First-principles data

a-SiO2 with an OH site density of 4.1 sites/nm², reaction [C2H3O2]* + AlMe3 → Me* + [C2H3O2]AlMe2 (AlMe3 = trimethylaluminium) at a full inhibitor layer of acetic acid (bound by AcOH + OH* → C2H3O2* + H2O; 3.4 per nm²), less one molecule per cell,, A = 1.45 nm², P = 10 Pa / transition-state theory on ωB97M-V//r2SCAN+rVV10 (remark: not checked against measurements; from a constrained structure, not a true saddle; one patch of a glass that a learned potential made; the slab has a lower form; with estimated vibrations) / log10 of the net rate per site in s⁻¹, ignoring competing reactions (150 °C) -1.7 / log10 of the net rate per site in s⁻¹, ignoring competing reactions (250 °C) -1.6 / log10 of the net rate per site in s⁻¹, ignoring competing reactions (350 °C) -1.5